Formula  Space group  Case  Method  Bader charge of the Rh atom in charge state +2 [e]  Bader charge of the Rh atom in charge state +1 [e]  Bader charge of the Rh atom in charge state 0 [e]  Bader charge of the Rh atom in charge state -1 [e]  Bader charge of the Rh atom in charge state -5 [e]
Pb₂ZrTiO₆  R3m  Zr-site Rh (Rh_{Zr})  DFT-r2SCAN  1.91  1.80  1.62  1.37  0.01